First-principles data

Within r2SCAN+rVV10, the band of the O-H stretch of OH bonded to Si (one mode per cell) at the reacting site after the step O-H* + RuCpEt(CO)2 → O-Ru(C5H5)(CO)2* + C2H6 on (101) surface of α-cristobalite SiO₂ with 4.9 Q³ silanols/nm² (1.6 nm² surface cell) (remark: not checked against measurements; the product may have lower forms) is found to have an IR intensity per cell with the field normal to the surface of 6.0 km/mol.